Li3SbNi2O6 (C2/m)
functional: PBEsol+DMFT
highest long-lived on-site d-electron moment in the paramagnetic (PM) phase: 1.879 μ_B
largest instantaneous d-shell moment m<sub>inst</sub>: 1.911 μ_B